formula  space group  system  method  result
Ru₂GeSi  P4/mmm  -  DFT-PBE  DOS within ~0.4 eV of E_F 0.212 states/eV per atom
beta-Ga2Se3  Cc  (010) surface, 17.5 Å film  DFT-PBEsol  ionization energy 5.37 eV
ScHfRu₂(110) slab  P4/mmm  4.6 Å film  DFT-PBE  surface energy per unit area 2.04 J/m²
HfZrGe₂O₈  I4̄  -  r2SCAN+rVV10  calculated largest gap near E_F 4.691 eV; calculated HOMO-LUMO gap 4.691 eV